DFT results

Q: What does r²SCAN+rVV10 give for the band of the Si-O stretch of OH bonded to Hf and Si (one mode per cell) at the reacting site before the step O-H* + O-Hf(OMe)3* → (O)2Hf(OMe)2* + MeOH (earlier: Hf(OMe)4 monomer binds at O-H and loses OMe as MeOH) on SiO₂ (amorphous, surface OH: 4.1 nm⁻²) (cell area 1.5 nm²) (remark: one small patch, and a learned potential made the glass)?
A: The mean length of the stretching bonds is 1.656 Å and the Cartesian force constant between the bond's two atoms (along the bond) is 21.6 eV/Å².